CdHfO3 (space group Cm), neutral H interstitial, 30-atom cell, from the pure elements / DFT-LDA (remark: doubtful: it includes the strain energy of another functional's geometry) / defect formation energy 0.73 eV
Y3BiO4S2 (space group Amm2) / TPSS (remark: doubtful) / hole mass (harmonic mean over directions) 1.374 m_e
NiCu (space group C2/m), (110) facet, 4.8 Å film / DFT (PBE) / work function 4.32 eV
Fe2Co5 (space group C2/m), (100) surface, 8.1 Å film / DFT (PBE) / net moment 1.96 μB per atom
Zn3GeO4 (space group R3m), (11-20) facet, 8.5 Å film / DFT (PBE) / ionization potential 5.52 eV
Janus PtSSe (space group P3m1), sheet, 1 layer / DFT-LDA (remark: doubtful) / ionization potential 5.85 eV
LaFe2Si2 (space group I4/mmm), (100) facet, 4.1 Å film / DFT-LDA (remark: doubtful) / density of states within about 0.2 eV of the Fermi level 1.376 states/eV per atom
CoVP2 (space group P63/mmc), (11-20) facet, 4.9 Å film / DFT (PBE) / surface energy 1.81 J/m²
Mo3S4SeTe (space group Cm) / r2SCAN+rVV10 / theoretical smallest direct gap 1.503 eV
Cd2SeTe (space group P4/nmm) / PET-OMat-S (machine-learned potential) / volume 26.4 Å³ per atom
1T-titanium(IV) selenide, sheet, 4 layers / PBE+D2 / cleavage energy 0.33 J/m²
Fe2Se3O9 (space group P63/m), V_Fe⁰, 28-atom cell / DFT (PBEsol) (remark: not the ground state) / mean outward shift of the defect site's first shell of neighbours 0.538 Å / largest shift of a host atom 0.903 Å
Cs4Au6S5 (space group P31m), V_S⁰ (3-fold site), 30-atom cell, from the pure elements / PET-MAD-S 1.6 (machine-learned potential) / defect formation energy 1.92 eV
ordered W0.5Mo0.5Si2, (100) film, about 8 Å thick ({001} on the underlying tetragonal axes), with Ge for the outermost Si / RPBE / density of states within about 0.2 eV of the Fermi level 0.585 states/eV per atom
Pd2GeSi (space group Pmc21), Ni substituting for Si, 1 in 8 / MACE-MPA-0 (machine-learned potential) / substitution energy 0.95 eV
MnCoPdNi (space group Pmmm) / DFT (PBE) / lattice constant a 3.676 Å / lattice constant b 3.714 Å / lattice constant c 3.722 Å
H2FeO2, sheet / r2SCAN meta-GGA (remark: doubtful: the cells may differ in a second way, such as a distortion that only some of them made, so their differences needn't come from the stated change) / lattice constant a 3.228 Å / height between the outermost atoms 3.970 Å
Bi2Sb2S3Te3, sheet / DFT (PBE) (remark: doubtful) / electron affinity 5.13 eV
Ca4Sb2Se (space group P-6m2), (11-20) facet, 7.4 Å film / HSE06 hybrid DFT / theoretical band gap 1.20 eV
Ta4Nb2CN5 (space group Pm), V_N⁰ (site 3 of 5), 24-atom cell, from the pure elements / revPBE (remark: doubtful: it includes the strain energy of another functional's geometry) / defect formation energy 3.09 eV
ordered In0.25Ga0.75As0.5Sb0.5 (space group P3m1), (11-20) facet, 10.7 Å film / DFT (PBEsol) / electron affinity 3.98 eV
SrAgNiAs2 (space group I-4m2), (100) facet, 4.3 Å film / DFT (PBE) / work function 3.66 eV
AgBiSeS (space group P2/m) / PET-OMat-S (machine-learned potential) / volume 24.0 Å³ per atom
zinc-blende BP (space group F-43m), (110) surface, 7.9 Å film / SCAN / electron affinity 5.14 eV